MgMoRh2 (space group No. 123) by TM (remark: doubtful) -> average band velocity magnitude at EF 4.909 10⁵ m/s
In4GaAs2Sb3 (space group No. 160) by DFT (PBEsol) -> volume 30.8 Å3/atom
GaSbNP (space group No. 156) by HSE06 hybrid DFT -> modulus of rigidity (Hill average) 28.30 GPa, E_VRH 74.31 GPa, C11 130.5 GPa, C12 68.10 GPa, C13 26.86 GPa, C33 105.8 GPa
BaLaNi2As2 (space group No. 164) by HSE06 hybrid DFT -> formation energy per atom -1.04 eV per atom
Cu2SiS3 (space group No. 44) by TM (remark: doubtful: it includes the strain energy of another functional's geometry) -> formation energy per atom -0.42 eV per atom
cristobalite-type AlPO4 (space group No. 82), (001) biaxial strain, ε∥ = -3%, ε⊥ = 0 by HSE06+BSE -> binding energy of the first direct exciton 1.511 eV, refractive index at λ = 589 nm from the Bethe–Salpeter equation 1.567 [measured: unstrained AlPO4 (berlinite, P3121): refractive index 1.524 (mean of ordinary and extraordinary indices, wavelength not clearly stated)]
La2SiO5 (space group No. 141) by PET-MAD-S 1.6 (machine-learned potential) -> bulk modulus B0 124 GPa
Hg3Sb2Cl2 (space group P-1) by r²SCAN+D3(BJ) -> volume 32.9 Å3/atom
La4Pb3GeO4 (space group I4mm) by DFT (PBEsol) -> volume 22.8 Å3/atom
Sc2ZnAl3 (space group No. 166), +1.5% (0001) biaxial strain by PET-OMat-S (machine-learned potential) -> strain-induced change in total energy 4.470 meV per atom, average in-plane normal stress (+ tensile, − compressive) 2.605 GPa
Cu2ZnGeTe2Se2 (space group P1) by HSE06 hybrid DFT -> computed min. direct gap 0.898 eV
Rb2CaMgF6 (space group No. 225), at p = 1.5 GPa by HISS -> volume 15.0 Å3/atom
Ag3C3N3Te2S (space group Cm) by PET-MAD-S 1.6 (machine-learned potential) -> bulk modulus B0 24 GPa
MnRh2Al3 (space group No. 123), (110) biaxial strain, ε∥ = +3%, ε⊥ = 0 by MS1 -> density of electronic states g(E) within roughly 0.2 eV on either side of the Fermi level 0.322 states/eV per atom, near-EF spin polarization 13.12 %, maximum local spin moment 2.356 Bohr magnetons, strain-induced change in total energy 21.74 meV per atom, average in-plane normal stress (+ tensile, − compressive) 8.950 GPa
Ru2AgCu5 (space group No. 123) by DFT (PBEsol) (remark: doubtful: the cell is unstable against strain in DFT) -> C11 351.4 GPa, C12 36.76 GPa, C13 168.9 GPa, C33 303.9 GPa, C44 99.47 GPa
Ta4N3 (space group I4/mmm) by DFT (PBEsol) -> frequency of the lowest Γ-point optical mode (negative values denote imaginary frequencies) 78.09 cm-1
AgRhSnS4 (space group No. 74) by DFT (PBEsol) -> conduction-band effective mass 0.31 m₀
Hf2ScN (space group P63/mmc), -1.2% uniaxial strain along [11-20] by TASK -> computed band gap Eg 0.00 eV
Be3MgSeTe3 (space group No. 160), uniaxial strain ∥ [0001]: -2.4%, transverse dimensions constant by r2SCAN meta-GGA -> computed band gap Eg 2.04 eV
TiAlN2 (space group No. 141) by DFT (PBEsol) -> formation energy per atom -1.51 eV per atom
Y2In2SeS5 (space group No. 1) by DFT (PBEsol) -> modulus of rigidity (Hill average) 19.07 GPa, E_VRH 52.48 GPa, frequency of the highest optical mode at Γ in the computed cell 315.4 cm-1, energy of mixing ΔE_mix (reference states: YInSe3 and YInS3, both in space group R3c) 2.908 meV per atom, Hill-averaged Poisson ratio 0.376, longitudinal sound speed in the polycrystalline material 4.631 km s⁻¹
Sr2SnPbSi (space group Pm) by WC -> density of electronic states g(E) within roughly 0.2 eV on either side of the Fermi level 0.414 states/eV per atom
Hf3Ru2Pt (space group No. 123) by DFT (PBEsol) -> density of electronic states g(E) within roughly 0.2 eV on either side of the Fermi level 0.552 states/eV per atom, modulus of rigidity (Hill average) 62.98 GPa, E_VRH 171.3 GPa, C11 300.0 GPa, C12 144.3 GPa, C13 176.7 GPa
InSnSb (space group P3m1) by HSE06 hybrid DFT -> volume 29.5 Å3/atom